First-principles data

Within r2SCAN+U, ludwigite-type MgFe2O2(BO3) is found to have an electron density-of-states effective mass of 20 mₑ, an effective DOS Nc (T = 300 K) of 2.3e+21 cm^-3, a splitting between the lowest CB and the next like-spin CB of 0.00 eV, a hole mass of 26 mₑ, a DOS effective mass m*_DOS (holes) of 15 mₑ and a 300 K effective density of valence-band states NV of 1.5e+21 cm^-3.
Li5NiCl8 in Cmmm, No. 65 was studied in r2SCAN+U, where its formation energy equals -1.6 eV/atom.
ScCu5Ga7 in Imm2, No. 44 was studied in r²SCAN, where its hyperbolic spectral bandwidth Δ(ħω) equals 0.00 eV and its interband ε2 averaged over 800–2500 nm equals 44.
Within r²SCAN, CaTiGeO5 in C2/c, No. 15 is found to have a Bader volume averaged over Ca sites of 12.1 Å3, a Bader volume averaged over Ti sites of 6.8 Å3, a Bader volume averaged over Ge sites of 7.7 Å3 and a Bader volume averaged over O sites of 14.0 Å3.
Rh2AuZn8 in C2/m, No. 12 was studied in r²SCAN, where its Rh–Zn nearest-neighbor distance equals 2.50 angstrom, its closest Zn–Zn contact distance equals 2.60 angstrom and its Au–Zn nearest-neighbor distance equals 2.65 angstrom.
AgAlSiO4 in R3c, No. 161 was studied in r²SCAN, where its per-atom electron population of the occupied Ag(4d) states equals 9.9, its Ag 4d-band center vs. VBM (occupied states) equals -1.27 eV, its per-atom electron population of the occupied Al(3p) states equals 0.7, its Al 3p-band center vs. VBM (occupied states) equals -4.25 eV, its per-atom electron population of the occupied Si(3p) states equals 0.9 and its Si 3p-band center vs. VBM (occupied states) equals -4.79 eV.
Within r2SCAN + SOC, PdH2Br6 in C2/c, No. 15 is found to have a magnitude of the valence-band spin splitting of 0.00 meV, a VB spin-splitting coefficient α of 0.00 eV Å, a conduction-electron spin splitting of 0.00 meV and a linear spin-splitting coefficient of the conduction band of 0.00 eV Å.
Ba2IrO6 in Fm-3m, No. 225 was studied in r²SCAN, where its Ir–O nearest-neighbor distance equals 1.87 angstrom and its Ba–O nearest-neighbor distance equals 2.90 angstrom.
Within r²SCAN, Ac6PuO12 in R-3 is found to have a volume of 18 Å³ per atom.
La2Ni2Pd in P4/mbm, No. 127 was studied in r²SCAN, where its CIELAB lightness L* equals 80, its CIELAB red-green coordinate a* equals -1, its colour coordinate b* equals 2 and its chroma in the CIE L*a*b* colour space equals 2.
Rb2CaPbBi2 in Ibam, No. 72 was studied in r2SCAN+rVV10, where its Ca–Bi nearest-neighbor distance equals 3.21 angstrom, its Pb–Bi nearest-neighbor distance equals 3.30 angstrom and its Rb–Bi nearest-neighbor distance equals 3.79 angstrom.
Sr2PtO4 in Pbam, No. 55 was studied in r²SCAN, where its hole effective mass along the b axis equals 1.5 mₑ, its effective mass of holes in the c direction equals 2.0 mₑ and its hole mass along the a-axis equals 4.3 mₑ.
Sr3EuZr4O12 in Pm was studied in r²SCAN, where its volume equals 14 Å³ per atom.
Within r2SCAN+U shifted to the HSE06 gap, Mn2(HPO3)F2 in Pnma is found to have a long-wavelength refractive index of 1.62, an ε_inf of 2.62, a n at 589 nm of 1.63, a long-wavelength birefringence of 0.020, a birefringence Δn at 589 nm of 0.021 and an Abbe number Vd of 62.
Within r²SCAN, SrMnNiAs2 in I-4m2, No. 119 is found to have an elastic constant C11 of 121 GPa, an elastic constant C12 of 27.4 GPa, an elastic constant C13 of 45.7 GPa, an elastic constant C33 of 69.7 GPa, an elastic constant C44 of 25.7 GPa and an elastic constant C66 of 29.9 GPa.
RbBiCuBr6 in P1 was studied in HSE, where its computed band-gap energy equals 1.9 eV.
Within r²SCAN, Ti3SnCN in P-3m1, No. 164 is found to have a plasma frequency of 3.67 eV, an RMS Fermi velocity of 3.94 ×10⁵ m/s, a ρ0 × λ of 16.0 ×10⁻¹⁶ Ω m², a smallest intraband plasma frequency of 2.33 eV, a highest plasma frequency ωp in any direction of 4.19 eV and a resistivity–mean free path product along the best axis of 12.1 ×10⁻¹⁶ Ω m².
Within HSE, C14H12BF2NO2 in Cc, No. 9 is found to have a computed Eg (direct) of 2.93 eV and a computed band gap including spin-orbit coupling of 2.93 eV.
Within r2SCAN+U, CsNiFeF6 in Imma is found to have an electron density-of-states effective mass of 10 mₑ, an effective DOS Nc (T = 300 K) of 8.2e+20 cm^-3, a splitting between the lowest CB and the next like-spin CB of 0.01 eV, a separation between Ec↑ and Ec↓ of 2.48 eV, a hole mass of 3.1 mₑ and a DOS effective mass m*_DOS (holes) of 3.4 mₑ.
Within r2SCAN+rVV10, C4H12F10N2Th2 in P21/c is found to have a Bader volume averaged over N sites of 10.7 Å3, a Bader volume averaged over H sites of 4.0 Å3, a Bader volume averaged over Th sites of 16.0 Å3, a Bader volume averaged over C sites of 7.9 Å3 and a Bader volume averaged over F sites of 14.2 Å3.
Within r²SCAN, Ca3Mg3In8 in Immm, No. 71 is found to have a per-atom electron population of the occupied In(5s) states of 1.3, a centre of gravity of the occupied In 5s states with respect to the Fermi energy of -5.83 eV, a per-atom electron population of the occupied In(5p) states of 2.6 and a centre of gravity of the occupied In 5p states with respect to the Fermi energy of -2.76 eV.
Pd6Sn2Sb in P-62m, No. 189 was studied in r²SCAN, where its Pd–Sn nearest-neighbor distance equals 2.63 angstrom and its Pd–Sb nearest-neighbor distance equals 2.69 angstrom.
Within r2SCAN+rVV10, Tl2BeI4 in P21, No. 4 is found to have an average Bader charge of Tl of 0.63 e, an average Bader charge of Be of 1.62 e and an average Bader charge of I of -0.72 e.
Ce4CuOS6 in P63mc was studied in r²SCAN, where its Cu–S nearest-neighbor distance equals 2.20 angstrom, its Ce–O nearest-neighbor distance equals 2.37 angstrom and its Ce–S nearest-neighbor distance equals 2.79 angstrom.